First-principles data

According to DFT (PBEsol), HfTi<sub>2</sub>C (space group Cmmm, #65) has a net moment of 0.00 μB per atom.

At the r2SCAN meta-GGA level, ScCrB4 (space group Cmmm) shows a net moment of 0.00 μB per atom.

According to r2SCAN meta-GGA, FeZrSe (space group F-43m, #216) has a net moment of 0.00 μB per atom.

According to r2SCAN meta-GGA, A15 V3Pt (space group Pm-3n) has a net moment of 0.00 μB per atom.

According to r2SCAN meta-GGA, LuAlB<sub>2</sub>O<sub>6</sub> (space group C2/c, #15) has a net moment of 0.00 μB per atom.

At the r2SCAN meta-GGA level, K<sub>3</sub>NaPb<sub>4</sub>O<sub>6</sub> (space group R3, #146) shows a net moment of 0.00 μB per atom.

At the DFT (PBE) level, LuInGa2 (space group P4/mmm) shows a net moment of 0.00 μB per atom.

At the r2SCAN+U level, Pb<sub>2</sub>FeVO<sub>6</sub> (space group Pm, #6) shows a net moment of 0.00 μB per atom.

At the HSE06 hybrid DFT level, IrPS (space group Pca2<sub>1</sub>, #29) shows a net moment of 0.00 μB per atom.

At the HSE06 hybrid DFT level, GaSn2TaO6 (space group R3) shows a net moment of 0.00 μB per atom.

According to vdW-DF3-opt2, wurtzite CdS (space group P63mc) has a net moment of 0.00 μB per atom.

According to r2SCAN meta-GGA, Li<sub>2</sub>MgIn<sub>2</sub> (space group R-3m, #166) has a net moment of 0.00 μB per atom.